At the r²SCAN level, a Co atom occupying a Ga lattice site in luzonite AlGa<sub>3</sub>As<sub>4</sub> in P-43m, No. 215 (an ordered alloy) shows a Q<sub>Bader</sub>(Co), q = -1 of 0.56 e.
According to r²SCAN, Co on Y's site in rhombohedral YOF in R-3m (remark: this charge state isn't settled) has a Q<sub>Bader</sub>(Co), q = +3 of 1.73 e.